1. a-SiO₂ terminated by OH at an areal density of 4.1 nm⁻², band of the bend of OH bonded to Si (mixed with the Si-O stretch of OH bonded to Si; the lower in wavenumber of 2 such; 2 modes per cell) at the reacting site after the step O-H* + SiMe3Cl → O-SiMe3* + HCl, 1.5 nm² cell: PBEsol (remark: such values missed their lab check in r2SCAN+rVV10; one small patch, and a learned potential made the glass; the product may have lower forms) intensity-weighted centroid of the harmonic frequencies 911 cm-1